Simulation summary

Cu3Au (space group P63/mmc), Mn_Cu defect, sublattice concentration 1/18 by HSE06 → spin polarisation near the Fermi level -2.42 %, net spin moment of the cell 4.447 μB, largest spin moment on one atom 4.432 μB